At the GFN1-xTB (tight binding) level, Mo4S3Se5 [P3m1] (P3m1-type order, 30% pairs of dissimilar atoms) (remark: doubtful: it relaxed to a cell whose proportions differ from the given one's by over 8%) shows a calculated band gap of 0.6 eV.